An In atom (with a share of the trapped electrons; neighbours O at 2.10, 2.17, 2.24, 2.37 and 2.49 Å; nearest metal In at 3.07 Å; 1.82 Å from the defect) at an O vacancy with one H 2.2 Å away (charge -1; as H on metal; the missing O was bonded to 2 In and 1 Zn; the metals nearest to the vacant site are In at 1.6 Å, In at 1.8 Å, Zn at 2.3 Å, In at 3.2 Å and In at 3.3 Å) in amorphous In-Zn mixed oxide with a molar In-to-Zn ratio of 1:1 was studied in r2SCAN (remark: a learned potential made the glass; the structure isn't a minimum in HSE06; it may ionize in a larger cell; metals trap two of the electrons, and in HSE06 such forms are almost never as stable as charge +1), where its defect-induced increase in the s-electron population of the atom's sphere equals 0.06.
Within r2SCAN, an In atom (with a share of the trapped electrons; neighbours O at 2.11, 2.15 and 2.17 Å; nearest metal In at 2.71 Å; 2.01 Å from the defect) at an O vacancy with one H 3.7 Å away (charge -1; as H on metal; the missing O was bonded to 2 In and 1 Ga; the metals nearest to the vacant site are In at 2.0 Å, In at 2.0 Å, In at 3.4 Å, In at 3.4 Å and In at 3.5 Å) in amorphous In-Ga mixed oxide with a molar In-to-Ga ratio of 3:1 (remark: a learned potential made the glass; metals trap two of the electrons, and in HSE06 such forms are almost never as stable as charge +1) is found to have a defect-induced increase in the s-electron population of the atom's sphere of 0.22.
Within r2SCAN, a Zn atom (with a share of the trapped electrons; neighbours O at 1.95, 1.99 and 2.08 Å; nearest metal Zn at 2.48 Å; 1.68 Å from the defect) at an O vacancy (charge 0; the missing O was bonded to 4 Zn; nearest metals Zn at 1.6 Å, Zn at 1.7 Å, Zn at 1.8 Å, Zn at 2.4 Å and Zn at 3.4 Å) in amorphous In-Zn oxide (In:Zn = 1:2) (remark: a learned potential made the glass) is found to have a defect-induced increase in the s-electron population of the atom's sphere of 0.05.
Within r2SCAN, a Zn atom (with a share of the trapped electrons; neighbours O at 1.97, 2.05 and 2.12 Å; nearest metal In at 2.60 Å; 2.46 Å from the defect) at interstitial H (charge -1; as a hydroxyl; nearest metals Zn at 2.5 Å, Zn at 2.5 Å, Zn at 2.7 Å, Ga at 2.8 Å and In at 3.1 Å) in amorphous In-Ga-Zn-O (In:Ga:Zn = 1:1:2) (remark: a learned potential made the glass; it may ionize in a larger cell; metals trap two of the electrons, and in HSE06 such forms are almost never as stable as charge +1; includes a lasting rearrangement of the glass) is found to have a defect-induced increase in the s-electron population of the atom's sphere of 0.10.